First-principles data

| Compound | Space group | Case | Functional | Result |
|---|---|---|---|---|
| AgHg2GaSe4 | I-42m | In substituting for Hg, 1 in 8 | DFT-LDA | calculated gap between filled and empty levels 0.000 eV |
| ZrPt2S6 | C2/m | sheet, 1 layer | r²SCAN+D3(BJ) | cleavage energy 0.4 J/m2 |